{"formula": "NbS2Se2W", "sg": "P3m1, #156", "xc": "LDA", "average DOS within approximately ±0.2 eV of the Fermi level [states/eV per atom]": 0.473}
{"formula": "Sn2VSe6", "case": "sheet, +0.75% biaxial strain in its plane", "xc": "LDA", "average DOS within approximately ±0.2 eV of the Fermi level [states/eV per atom]": 0.513, "spin polarisation of the electronic states near the Fermi level [%]": 53.26, "max. atomic spin moment ms [μ_B]": 0.892}
{"formula": "1T-VS2", "sg": "P-3m1", "case": "on the lattice of VSe2", "xc": "PBE+D3(BJ)", "average DOS within approximately ±0.2 eV of the Fermi level [states/eV per atom]": 0.499, "mean Fermi velocity ⟨vF⟩ [10⁵ m/s]": 2.556, "spin polarisation of the electronic states near the Fermi level [%]": 8.46, "max. atomic spin moment ms [μ_B]": 0.781, "ħω_p (directional average) [eV]": 2.321, "in-plane Drude plasma frequency [eV]": 2.768}
{"formula": "C3GeSi4", "sg": "P3m1, #156", "xc": "LDA", "average DOS within approximately ±0.2 eV of the Fermi level [states/eV per atom]": 0.209}
{"formula": "PW", "sg": "P6_3/mmc, #194", "case": "P = 2.5 GPa, initial structure type NiAs", "xc": "PBEsol", "average DOS within approximately ±0.2 eV of the Fermi level [states/eV per atom]": 0.369, "mean Fermi velocity ⟨vF⟩ [10⁵ m/s]": 6.947, "H − H(WC-type) [meV per atom]": 66.38}
{"formula": "Mo2PtRh", "sg": "Pmm2, #25", "case": "+0.8% biaxial strain parallel to (100)", "xc": "PBEsol", "average DOS within approximately ±0.2 eV of the Fermi level [states/eV per atom]": 0.892, "energy relative to the unstrained structure [meV per atom]": 2.222, "mean biaxial stress (tension positive) [GPa]": 3.112}
{"formula": "ZrS", "sg": "P4/nmm", "case": "+1% biaxial strain in the (100) plane", "xc": "r2SCAN", "average DOS within approximately ±0.2 eV of the Fermi level [states/eV per atom]": 0.630, "mean Fermi velocity ⟨vF⟩ [10⁵ m/s]": 4.948, "energy relative to the unstrained structure [meV per atom]": 1.427, "mean biaxial stress (tension positive) [GPa]": 1.255}
{"formula": "beta-tin Si", "xc": "PBEsol", "average DOS within approximately ±0.2 eV of the Fermi level [states/eV per atom]": 0.352, "mean Fermi velocity ⟨vF⟩ [10⁵ m/s]": 12.63}
{"formula": "FeNi6Os", "sg": "C2/m, #12", "xc": "PBE", "average DOS within approximately ±0.2 eV of the Fermi level [states/eV per atom]": 1.142, "spin polarisation of the electronic states near the Fermi level [%]": -17.64, "max. atomic spin moment ms [μ_B]": 2.916}
{"formula": "O4VW", "sg": "Cmmm, #65", "xc": "r2SCAN", "average DOS within approximately ±0.2 eV of the Fermi level [states/eV per atom]": 0.281, "spin polarisation of the electronic states near the Fermi level [%]": 74.46, "max. atomic spin moment ms [μ_B]": 1.760}
{"formula": "HfS2Se2V", "case": "nanosheet", "xc": "PBE", "average DOS within approximately ±0.2 eV of the Fermi level [states/eV per atom]": 0.383, "spin polarisation of the electronic states near the Fermi level [%]": 77.97, "max. atomic spin moment ms [μ_B]": 1.414}
{"formula": "FeMnTiV", "sg": "P4mm, #99", "xc": "LAK", "remark": "doubtful: the average over energy may be far from the value at the Fermi level itself, and can even change the other way", "average DOS within approximately ±0.2 eV of the Fermi level [states/eV per atom]": 0.199}
{"formula": "fcc Cu", "case": "at 12 gigapascals", "experiment": "Cu (Fm-3m) at ambient pressure: plasma energy = 8.4 eV (300 K, infrared Drude fit)", "xc": "PBE", "average DOS within approximately ±0.2 eV of the Fermi level [states/eV per atom]": 0.286, "mean Fermi velocity ⟨vF⟩ [10⁵ m/s]": 11.10, "ħω_p (directional average) [eV]": 9.359, "direction-averaged ρλ [10⁻¹⁶ Ω m²]": 6.269}
{"formula": "Cu3Zn", "sg": "Pmmm, #47", "xc": "r2SCAN", "average DOS within approximately ±0.2 eV of the Fermi level [states/eV per atom]": 0.291, "mean Fermi velocity ⟨vF⟩ [10⁵ m/s]": 9.788}
{"formula": "MoReS3Se", "sg": "P3m1, #156", "case": "uniaxial strain ∥ [1-100]: +1.5%", "xc": "PBE+D3(BJ)", "average DOS within approximately ±0.2 eV of the Fermi level [states/eV per atom]": 0.445, "energy relative to the unstrained structure [meV per atom]": 2.067, "uniaxial stress (+ tensile, − compressive) [GPa]": 2.409}
{"formula": "C4NbVW2", "sg": "Pmm2, #25", "case": "at 5 gigapascals", "xc": "PBE", "average DOS within approximately ±0.2 eV of the Fermi level [states/eV per atom]": 0.652}